Simulation summary

According to PBEsol, the silver lead tin chloride Ag2PbSnCl6 (space group R3) has an incompressibility of 29 GPa. At the PBEsol level, Hf3Sc3Ru4Ga2 intermetallic (space group I4/mmm) shows an incompressibility of 150 GPa. According to HSE06, Nb3Co intermetallic (space group Fm-3m) has an incompressibility of 195 GPa. At the PBEsol level, ordered ZrTa0.5Nb0.5Ge (space group Immm) shows an incompressibility of 160 GPa. According to PBEsol, BaAu2Sn intermetallic (space group R-3m) has an incompressibility of 52 GPa. At the PET-OMat-S (machine-learned potential) level, BaScAu2 intermetallic (space group P4/mmm) shows an incompressibility of 58 GPa. At the PBEsol level, ordered Hg0.6Zn0.4Se0.4Te0.6 (space group Imm2) shows an incompressibility of 49 GPa. At the PBEsol level, LiNbRhTl intermetallic (space group F-43m) shows an incompressibility of 151 GPa. At the PBEsol level, AlTlLi2Se2S2 (space group C2) shows an incompressibility of 40 GPa. At the HSE06 level, the gold tantalum selenide Au3TaSe4 (space group P-43m) shows an incompressibility of 31 GPa. According to r2SCAN, AlHF2 (space group C2/c) has an incompressibility of 42 GPa. At the PET-OMAD-S (machine-learned potential) level, ordered Ta0.5Nb0.5Pt (space group C2/m) shows an incompressibility of 240 GPa. At the HISS level, the silver indium germanide Ag3In2Ge (space group P6/mmm) shows an incompressibility of 67 GPa. At the MACE-MPA-0 (machine-learned potential) level, Zr3Ni (space group P4/mmm) shows an incompressibility of 108 GPa. According to PBEsol, Y2ZnGa intermetallic (space group P4/mmm) has an incompressibility of 70 GPa. According to MACE-MPA-0 (machine-learned potential), Hf6N2O (space group P-31m) has an incompressibility of 204 GPa. According to PBEsol, Mg5ZnTe2SSe3 (space group P1) has an incompressibility of 45 GPa. According to PET-OMAD-S (machine-learned potential), the yttrium tantalum vanadium oxide Y2TaVO8 (space group I-4m2) has an incompressibility of 134 GPa. At the r2SCAN level, CoAl2 intermetallic (space group I4/mmm) shows an incompressibility of 159 GPa. At the PET-MAD-S 1.6 (machine-learned potential) level, AgKSiF6 (space group P312) shows an incompressibility of 30 GPa. At the PBEsol level, ordered Cs0.2Rb0.8I0.8Cl0.2 (space group Immm) shows an incompressibility of 11 GPa. At the PBEsol level, BaPtSb2 (space group P2/m) shows an incompressibility of 52 GPa. According to PET-OMat-S (machine-learned potential), the sodium thallium sulfide NaTlS (space group P3m1) has an incompressibility of 8 GPa. At the PET-MAD-S 1.6 (machine-learned potential) level, ordered NbGa0.5Al1.5 (space group R-3m) shows an incompressibility of 143 GPa. According to HSE06, TaAu intermetallic (space group Cmme) has an incompressibility of 183 GPa. According to rVV10, HfZrGeS6 (space group P3m1) has an incompressibility of 39 GPa. According to PBEsol, the sodium yttrium indium oxide Na2YInO4 (space group P2/m) has an incompressibility of 92 GPa. According to PBEsol, ordered In0.2Ga0.8As0.4Sb0.6 (space group R3m) has an incompressibility of 55 GPa. According to PET-OMAD-S (machine-learned potential), Au2AgSn2 intermetallic (space group P-3m1) has an incompressibility of 78 GPa. At the PBEsol level, Cu2CdIn2Se5 (space group Cm) shows an incompressibility of 60 GPa. At the PET-OMat-S (machine-learned potential) level, ordered Mg0.2Zn0.6Cd0.2Te (space group P1) shows an incompressibility of 39 GPa. At the SevenNet-0 (machine-learned potential) level, Cr2FeCo3Ga2C2 (space group Fmmm) shows an incompressibility of 192 GPa.